We ran DFT-r2SCAN on an O vacancy whose neighbors include 2 N in place of 2 O, near the interface of a-HfO2 on a-In2O3 (0.6 Å into the amorphous In2O3 from interface 1) (remark: one site in one model; one charge is only metastable; includes a wider rearrangement of the stack; the same calculation in HSE06 missed its lab check) and found that its transition level above valence band of amorphous In2O3 (0/-1) is 2.88 eV and its transition level above valence band of amorphous In2O3 (0/-2) is 2.42 eV.